Task: estimate the PBEsol result for Mg3BiSb (#12).
Answer: G_VRH 17.60 GPa, polycrystalline Young's modulus (Hill) 46.38 GPa, largest normal-mode wavenumber at the simulation cell's Brillouin-zone center 279.9 cm-1, excess enthalpy over a mechanical mixture of P-3m1 Mg3Sb2 and P-3m1 Mg3Bi2 2.966 meV atom⁻¹, ν_VRH 0.318 and v_L (polycrystal) 3.622 km/s

Q: What does PET-OMAD-S (machine-learned potential) give for Ga2AlAs2Sb (#119)?
A: The G_VRH is 33.08 GPa, the polycrystalline Young's modulus (Hill) is 83.42 GPa, the stiffness matrix element C11 is 108.0 GPa, the stiffness matrix element C12 is 24.04 GPa, the stiffness matrix element C13 is 43.60 GPa and the stiffness matrix element C33 is 84.65 GPa.